First-principles data

Q: What does DFT-HSE06 give for AuYOTe (Cmme, No. 67)?
A: The computed band gap is 0.91 eV.

Task: estimate the DFT (LDA) result for C17H22O5S (P1, No. 1) (external pressure of 6 GPa) (remark: doubtful).
Answer: mean electron mass 9.01 electron masses

Q: What does PET-OMat-S (machine-learned potential) give for Mo5NbTiTa (I4mm, No. 107)?
A: The lowest optical phonon at the zone centre (negative if imaginary) is 120.9 cm⁻¹.

Q: What does DD-RSH-CAM give for PdO2F2 (P-1, No. 2) (external pressure of 0.5 GPa)?
A: The computed band gap is 3.26 eV.

Q: What does DFT-r2SCAN give for Ni12Ag3Sn (P4/mmm)?
A: The computed band gap is 0.00 eV.

Q: What does MACE-MPA-0 (machine-learned potential) give for HgZn3Pt4Zr8 (Immm, No. 71)?
A: The lowest optical phonon at the zone centre (negative if imaginary) is -32.86 cm⁻¹.

Q: What does HSE06+D3(BJ) give for C12H14Ru (P212121) (at 4.5 GPa) (remark: doubtful: the cell isn't fully relaxed)?
A: The computed smallest direct gap is 4.084 eV.

Task: estimate the LAK result for BiPtMgLi (F-43m, No. 216) (at the lattice parameters of LiMgPtSb).
Answer: density of states within about 0.2 eV of the Fermi level 0.136 states/eV per atom